First-principles data

Q: What does RPBE + a wind-force scattering model give for the exchange of a host Ru atom with a neighboring Ru vacancy in ruthenium monoaluminide (RuAl) (Pm-3m) (2.98 Å jump with fractional vector 1, 0, 0) (remark: the same calculation in r2SCAN missed its lab check; its sign is often wrong in transition metals)?
A: The electron-wind parameter K = ρZ_wind for I ∥ jump vector, counted negative when the wind drives the atom along the electron flow is -140 μΩ cm.

Q: What does hybrid DFT (HSE06) give for one Ti atom replacing Hf in the TiN(111)/o-Hf0.5Zr0.5O2/TiN(111) structure with 5.6 added O per nm² (7.7 Å from the electrode's outer plane at interface 1, in the orthorhombic Hf0.5Zr0.5O2, at a site bonded to 7 O, 6.3×10¹³ per cm²) (remark: one site in one model; includes a false magnetism of the electrode; far spins add noise; a hybrid's energy for a metal is a doubtful reference; not checked against measurements)?
A: The formation energy at the electrode's Fermi level (against hcp Ti and hcp Hf) is 0.40 eV.

Q: What does DFT (PBEsol) give for the V adatom on the C40 VSi2(10-12) slab terminated by a layer of Si atoms (ideal cut, lowest-energy termination) (remark: not checked against measurements; uses lower magnetic states in which it wasn't relaxed; this ideal face wouldn't be stable in equilibrium)?
A: The E_f,eff (300 °C, stoichiometric bulk reference) is 1.33 eV.

Q: What does DFT (PBEsol) give for anatase TiO2 with 1 O replaced by S in a supercell of 8 formula units (stress-free, space group P1) (remark: not checked against measurements; functionals give different space groups)?
A: The ω_min of the optical phonons at Γ (24-atom cell, nonanalytic term excluded) is 58 cm^-1 and the maximum optical phonon frequency at Γ (24-atom cell, LO–TO splitting neglected) is 789 cm^-1.

Q: What does ωB97M-V//ωB97X-D3(BJ) give for the gas-phase dissociation InMeEt⁺ → InMe⁺ + C2H5 (remark: not checked against measurements)?
A: The D(0 K) is 2.55 eV.

Task: estimate the DFT (LDA) result for perovskite SrTiO3 with 1 Si for Ti in 8 formula units (stress-free, space group R-3, pseudocubic axes a ≤ b ≤ c) (remark: not checked against measurements).
Answer: lattice parameter along the a axis 3.827 Å, b 3.827 Å, cell parameter along the c axis 3.827 Å, unit-cell volume per formula unit (V/Z) 56.04 Å3, mean angle subtended at a shared anion by adjacent octahedral cations 172.1 deg and max(abs(α − 90°), abs(β − 90°), abs(γ − 90°)) 0.1 deg

Task: estimate the DFT (r2SCAN) result for a Zn atom (bonded to 4 O; 3.92 Å from the defect) at an O vacancy holding two H (charge +2; as one H on metal and a hydroxyl; the missing O was bonded to 2 In and 2 Zn; nearest metals In at 2.2 Å, In at 2.6 Å, Zn at 2.7 Å, Zn at 3.0 Å and In at 3.8 Å) in amorphous In-Ga-Zn oxide (In:Ga:Zn = 2:1:2) (remark: not checked against measurements; a learned potential made the glass; the structure isn't a minimum in HSE06; without the cell's charged background, about 0.2 eV higher per unit of positive charge; with the core hole its sign may differ).
Answer: initial-state ΔBE(Zn 1s) vs. the Zn mean in the defect-free film -0.63 eV and defect-induced initial-state shift in the Zn 1s binding energy of the same atom -0.17 eV

Q: What does PBE0-D3(BJ)//ωB97X-D3(BJ) give for the gas-phase dissociative ionization e⁻ + Ir(EtCp)(CO)2 → Ir(CO)2 + EtCp⁺ + 2 e⁻ (remark: not checked against measurements; a ground state's spin is unsure)?
A: The thermochemical threshold at 0 K is 11.96 eV.

Q: What does DFT (r2SCAN) give for a Ga atom (bonded to 4 O; 2.80 Å from the defect) at interstitial H (charge +1; as a hydroxyl; nearest metals In at 2.6 Å, In at 2.6 Å, Ga at 2.8 Å, Zn at 3.1 Å and In at 3.1 Å) in amorphous InGaZnO4 of low density (5.53 g/cm³) (remark: not checked against measurements; a learned potential made the glass; includes a lasting rearrangement of the glass; without the cell's charged background, about 0.2 eV higher per unit of positive charge; with the core hole its sign may differ)?
A: The initial-state ΔBE(Ga 1s) vs. the Ga mean in the defect-free film is 0.33 eV and the defect-induced initial-state shift in the Ga 1s binding energy of the same atom is 0.05 eV.

Task: estimate the r2SCAN+rVV10//rev-vdW-DF2 result for the reaction cyclo[C(CH2CH3)CH2CHCHCHCH]* → PhEt* + H* on Mo(321) (PhEt: ethylbenzene) (remark: the same calculation in rev-vdW-DF2 missed its lab check).
Answer: activation energy (Ea) relative to the adsorbed reactant state 0.29 eV

Q: What does rev-vdW-DF2 give for the CH3C(CH3)C(CH3)CH3_ads → CH3C(CH2)C(CH3)CH3_ads + H_ads step on the Ru/Si-terminated surface of CsCl-type RuSi(110)?
A: The C–H distance in the transition state, breaking bond is 1.66 Å, the magnitude of the TS imaginary frequency with the slab atoms held fixed is 786 cm^-1, the net atomic Bader charges summed over the adsorbate in the transition state is -0.21 e and the zero-point vibrational energy correction to the forward reaction barrier is -0.13 eV.

Task: estimate the r2SCAN+rVV10//rev-vdW-DF2 result for SiClOCH(CH2N(CH3)2)(CH3) adsorbed on a nickel/silicon-terminated NiSi(111) slab (remark: the same calculation in rev-vdW-DF2 missed its lab check).
Answer: formation energy (against CH4(g), NH3(g), H2O(g), SiH4(g), HCl(g) and H2(g)) 1.30 eV

Task: estimate the r2SCAN+rVV10 on rescaled r2SCAN geometries result for the V_Os–N complex in AlOs (Pm-3m) (remark: not checked against measurements).
Answer: log10 of the vacancy concentration per host atom required to trap 50% of the N at 100 °C -9.7, log10 of the vacancy concentration per host atom required to trap 50% of the N at 400 °C -5.8 and log10 of the vacancy concentration per host atom required to trap 50% of the N at 800 °C -3.9

Task: estimate the transition-state theory on RPBE//r2SCAN+rVV10 result for the etch step (*O)2SiCl2 + HF(g) → (*O)SiCl2F + *OH (HF breaking the Si-O back bond) on low-quartz SiO2 (0001) surface covered with geminal silanols at 9.7 OH groups per nm² (1.44 nm² cell) (remark: r2SCAN+rVV10 missed its lab check on barriers).
Answer: log10(r/s⁻¹) for barrier crossing per vacant site from the gas at 1 Torr and 25 °C -23.0, log10(r/s⁻¹) for barrier crossing per vacant site from the gas at 1 Torr and 250 °C -12.1 and log10(r/s⁻¹) for barrier crossing per vacant site from the gas at 1 Torr and 600 °C -6.3

Task: estimate the transition-state theory on r2SCAN+rVV10 result for the reaction AlMe2(OiPr) → AlMe(OiPr)* + Me* (AlMe2(OiPr) = isopropoxodimethylaluminium) on bare Ru(0001) surface (1.01 nm² cell, gas at 10 Pa) (remark: this method missed its lab check on sticking probabilities; an upper limit; no saddle was found).
Answer: log10 of the net rate per site in s⁻¹ at 150 °C, ignoring competing reactions 4.4, log10 of the net rate per site in s⁻¹ at 250 °C, ignoring competing reactions 4.3, log10 of the net rate per site in s⁻¹ at 350 °C, ignoring competing reactions 4.3 and log10 of the net rate per site in s⁻¹ at 450 °C, ignoring competing reactions 4.3

Task: estimate the HISS result for the H_i-N_C complex in 4H-carborundum (P6_3mc) (on the quasi-cubic site of C, net spin 0 μB at charge +2 and 1 μB at charge +1) (remark: it has rearranged away from the named sites; one charge is never the lowest (negative U); the pair isn't bound at some charges; one vibration describes it poorly; from an extrapolated curve; such barriers missed their lab check, and real ones can be far lower).
Answer: classical barrier to electron trapping by the defect in charge state +2, from configuration-coordinate curves 0.04 eV, Marcus barrier height for electron trapping at the defect with charge +2 0.11 eV and Marcus hole-capture barrier, q = +1 0.00 eV